Simulation summary

Crystal & Symmetry & System & Theory & Remark & Substitutional energy [eV] \\
\hline
GaAs & P42/mnm & Bi substituting for As, 1 in 16 & DFT-PBEsol & - & 1.07 \\
hexagonal perovskite Ba$_5$Ta$_4$O$_{15}$ & - & S atom occupying an O lattice site (S$_{\mathrm{O}}$) (site 1 of 3), site fraction 1/15 & MACE-MPA-0 (machine-learned potential) & - & 3.81 \\
YZrZn$_2$ & Fm-3m, #225 & Sc atom occupying an Y lattice site (Sc$_{\mathrm{Y}}$), site fraction 1/8 & DFT-HSE06 & doubtful: it includes the strain energy of another functional's geometry & -0.16 \\
Ga$_3$Al$_3$P$_5$Sb & Cm, #8 & Ge atom occupying an Al lattice site (Ge$_{\mathrm{Al}}$) (site 1 of 3), site fraction 1/9 & DFT-r2SCAN & - & 2.32 \\
Sc$_4$Zn & I4/mmm, #139 & Ga atom occupying a Zn lattice site (Ga$_{\mathrm{Zn}}$), site fraction 1/5 & DFT-r2SCAN & - & -0.66 \\
Nb$_3$B$_2$ & P4/mbm, #127 & Mg atom occupying a Nb lattice site (Mg$_{\mathrm{Nb}}$) (12-fold site), site fraction 1/18 & vdW-DF3-opt1 & - & 1.44 \\
IrNi$_2$Zn$_4$ & I4/mmm, #139 & Ru atom occupying an Ir lattice site (Ru$_{\mathrm{Ir}}$), site fraction 1/4 & TPSS & doubtful: it includes the strain energy of another functional's geometry & 0.69 \\
Ti$_4$N$_3$ & Cmmm, #65 & W atom occupying a Ti lattice site (W$_{\mathrm{Ti}}$) (5-fold site), site fraction 1/16 & DFT-PBEsol & - & 2.76 \\